According to PBE+D3, GeSi2C2Sn (No. 156) has a cell volume per atom of 15.7 Å3/atom.

According to DFT-PBEsol, Zn3SSeTe (P3m1) has a cell volume per atom of 23.0 Å3/atom.